DFT results

Bi₃SbSe₆(101̄7) in R3m, #160
functional: r2SCAN+rVV10
surface energy: 0.45 J/m2

In₅Y₃(112) in Cmcm, #63
functional: r2SCAN meta-GGA
surface energy: 0.98 J/m2